the reaction CH3CH2I* → CH3CHI* + H* on Ru(0001) precovered with 0.6 cymene per nm² (1.59 nm² cell, cymene: p-cymene) was studied in harmonic transition-state theory on r2SCAN+rVV10//rev-vdW-DF2 (remark: the same calculation in rev-vdW-DF2 missed its lab check on clean surfaces' barriers; any barrier to entering the layer is left out; only an estimate, as no saddle converged; further bonds break past the saddle), where its log10 of the reactive sticking coefficient at 300 °C, neglecting site blocking by the layer equals -1.7. the reaction CH3CH(CH3)OH* → CH3C(CH3)OH* + H* on Mo(110) precovered with 10.7 O per nm² (1.12 nm² cell) was studied in harmonic transition-state theory on optB88-vdW//rev-vdW-DF2 (remark: the same calculation in rev-vdW-DF2 missed its lab check on clean surfaces' barriers; the layer has a lower arrangement that the search missed; any barrier to entering the layer is left out; may be too fast, as any rise to the separated fragments isn't counted), where its log10 of the reactive sticking coefficient at 300 °C, neglecting site blocking by the layer equals -4.6. O3(ads) → O2(ads) + O(ads) on Ir(111) at an O precoverage of 5.8 nm⁻² (lateral cell area: 1.03 nm²) was studied in harmonic transition-state theory on optB88-vdW//rev-vdW-DF2 (remark: the same calculation in rev-vdW-DF2 missed its lab check on clean surfaces' barriers; any barrier to entering the layer is left out; no saddle was found on the path), where its log10 of the reactive sticking coefficient at 300 °C, neglecting site blocking by the layer equals 0.0.